Computed values

According to DD-RSH-CAM, Li_{i} in tetraboron carbide (space group Cm, No. 8) (remark: this charge state isn't settled) has a distance from the Li atom to its nearest neighbour, B (charge -1) of 1.92 Å.